reaction Co(iPr-dad)2* → Co(iPr-dad)* + iPr-dad* on Si-terminated CoSi2(111), iPr-dad: 1,4-diisopropyl-1,4-diazabutadiene by harmonic transition-state theory on RPBE//rev-vdW-DF2 (remark: DFT didn't follow the whole path) -> log10 kb (s⁻¹ per site, unit coverages) at 300 °C -5.9, log10 of the reactive uptake coefficient per gas-surface collision at T = 300 °C -15.3
missing O atom near the interface of amorphous Al₂O₃ with amorphous InGa₃Zn₂O₈, a-Al₂O₃ side, 4.0 Å from interface 2, site with 3 Al nearest neighbors by HSE06 (remark: one site in one model; one charge is only metastable; the defect moves or rebonds away from this site; a lower structure may be missing; this method missed its lab check) -> defect level (+2/+1) above EV of a-InGa₃Zn₂O₈ 5.86 eV, thermodynamic transition level (+2/+1), energy below the conduction band minimum of amorphous InGa₃Zn₂O₈ -3.00 eV, defect level (+2/+1) above EV of a-Al₂O₃ 5.55 eV, thermodynamic transition level (+2/+1), energy below the conduction band minimum of amorphous Al₂O₃ -0.11 eV, defect level (+2/0) above EV of a-InGa₃Zn₂O₈ 4.32 eV, thermodynamic transition level (+2/0), energy below the conduction band minimum of amorphous InGa₃Zn₂O₈ -1.46 eV
AlNb₂C MAX phase in P6₃/mmc, at the r2SCAN equilibrium geometry by HSE06 + Boltzmann transport with a constant mean free path (remark: the same calculation in r2SCAN missed its lab check; so anisotropic that a polycrystal's value can lie far from the mean) -> apparent Hall density at T = 295 K based on the magnitude of the average RH 2.26 ×10²² cm⁻³, μH/λ at 295 K (mean free path λ in nm) 2.06 cm²/Vs
the reaction CH2C(CH)CH2O* → CH2C(C)CH2O* + H* on Ru(10-15) by r2SCAN+rVV10//rev-vdW-DF2 (remark: the same calculation in rev-vdW-DF2 missed its lab check) -> activation barrier relative to the adsorbed reactant 0.11 eV
CaF₂ in Fm3̄m, CaF2-type, under uniaxial tensile stress along [100] by r2SCAN (remark: past the first instability in r2SCAN) -> lateral strain ε_lat parallel to [010] at 42.5% axial extension -1.1 %, lateral strain ε_lat parallel to [010] at 45% axial extension -0.6 %, lateral strain ε_lat parallel to [010] at 47.5% axial extension -0.1 %, lateral strain ε_lat parallel to [010] at 50% axial extension 0.4 %, lateral strain ε_lat parallel to [010] at 52.5% axial extension 1.0 %, lateral strain ε_lat parallel to [010] at 55% axial extension 1.6 %
amorphous In-Ga-Zn oxide (In:Ga:Zn = 2:1:1), In atom (bonded to 6 O at 2.10 to 2.40 Å), defect-free, quenched sample 4 by r2SCAN (remark: such values missed their lab check, which had only other elements; a learned potential made the glass) -> ¹¹⁵In NMR quadrupolar coupling parameter C_Q -84 MHz, asymmetry parameter of the nuclear quadrupole interaction 0.45
CoCp(CO)2 adsorbed on α-cristobalite SiO2(101) with 2.4 OSiMe3 and 2.4 OH per nm², non-dissociative adsorption, θ = 0.61 nm⁻² by r2SCAN+rVV10 (remark: not checked against measurements; one of several forms of this termination) -> adsorption energy, negative when adsorption is favourable -0.59 eV
ZnInGaO4 in R3m, Na on In's site, ordered model, charge -2, no free-carrier scattering, 1e20 defects/cm³, averaged over directions by PBEsol (partly with r2SCAN force constants) + T-matrix and Boltzmann transport (remark: the same calculation in r2SCAN missed its lab check on dopants that give free carriers; the defect's scattering is probably a little low; the change in the bonds probably reaches beyond the atoms calculated; the real, disordered material conducts heat much less well; probably a little high, from the phonon mesh) -> reduction in lattice thermal conductivity at 300 K 15 %, increase in thermal resistivity at 300 K 7.4 m K/kW
In-Ga-Zn oxide (amorphous, 5:1:3 metal atomic ratio), In atom (bonded to 6 O; 3.89 Å from the defect) at an O vacancy holding one H (charge +1; as H on metal; the missing O was bonded to 2 In, 1 Ga and 1 Zn; nearest metals In at 2.0 Å, In at 2.2 Å, Zn at 2.5 Å, Ga at 2.8 Å and Zn at 3.6 Å) by LAK on r2SCAN geometries (remark: such values missed their lab check, which had only other elements; a learned potential made the glass; the structure isn't a minimum in HSE06) -> ¹¹⁵In NMR quadrupolar coupling parameter C_Q 98 MHz
O_i near the a-Al₂O₃/a-InGaZnO₄ interface, 2.3 Å into the amorphous Al2O3 from interface 1, bonded to 1 Al + 1 In + 1 O at charge +1, bonded to 2 Al + 1 In at charge -2, Fermi level at the VBM of amorphous InGaZnO4, against O2 molecules by HSE06 (remark: one site in one model; includes a wider rearrangement of the stack; not converged with the cell's size; not checked against measurements) -> formation energy, charge state 0 1.04 eV, formation energy, charge state -2 4.20 eV
(H₂)_i in a-InGaO (In:Ga = 1:1) by r2SCAN (remark: a learned potential made the glass; not checked against measurements) -> H₂ dissociation barrier standard deviation (lowest single hop to M–H + OH, over sites next to voids, defect charge 0) 0.12 eV, standard deviation of the lowest single-hop H₂ migration barrier over void-adjacent sites in charge state 0 0.39 eV
Σ11 (332)[1-10] symmetric tilt grain boundary in CsCl-type RhAl by LAK + Landauer transport (remark: the same calculation in r2SCAN missed its lab check on pure metals' clean boundaries) -> RA product 3.80 fΩ m², R̄ 60.7 %, Landauer G/A 0.1598 ×10¹⁵ S/m²
unsupported (001) nanosheet comprising 6 cationic layers of t-HfO₂ (P42/nmc), top and bottom surfaces each with 1 H₂O added per 25 Å², Miller indices of the 3.6 × 3.6 × 5.2 Å cell by r2SCAN+rVV10 (remark: not checked against measurements; the film left that phase as it relaxed, and what it became depends on the search) -> mean surface M–(μ_2-O) bond distance 2.00 Å, mean net Bader charge of surface O coordinated to 2 metal atoms -1.24 e, mean surface M–(μ_3-O) bond distance 2.13 Å, mean net Bader charge of surface O coordinated to 3 metal atoms -1.35 e, ⟨M–OH⟩ bond length for surface OH shared by 2 metal centers 2.15 Å, average Bader charge of surface OH bonded to 2 cations -0.67 e
a vacancy of S in free-standing monolayer 1T-PtS2 by r2SCAN+rVV10 (remark: not checked against measurements) -> q = 0 formation energy w.r.t. α-S 2.02 eV, formation energy in charge state 0 with the chemical potentials at the Pt-rich limit 1.47 eV, formation energy in charge state 0 with the chemical potentials at the S-rich limit 2.02 eV
SiMe2(NMe2)2 adsorbed on a free sheet of graphene, non-dissociative adsorption, θ = 0.77 nm⁻² by r2SCAN+rVV10 -> d_min(H_ads···C_surf), nonbonded 2.80 Å, largest adsorption-induced change in Si-N bond length 0.020 Å
gas-phase NH₂Cl fragmenting into NH₂ and atomic chlorine by r2SCAN-D4//ωB97X-D3(BJ) (remark: not checked against measurements) -> BDE at 0 K 2.45 eV